First-principles data

Formula  Symmetry  Functional  Remark  Result
K5ThP3  C2/m  HSE06  -  theoretical minimum direct band gap 1.85 eV
RbAuC4  P6/mmm, no. 191  PBE  -  net magnetic moment μ 0.00 Bohr magnetons per atom
Dy4RhAl  F-43m, no. 216  r2SCAN  4f moments left out  net magnetic moment μ 0.00 Bohr magnetons per atom
Sc3Ga3Al2O12  Ia-3d  r2SCAN  -  mean atomic volume 10.3 Å³/atom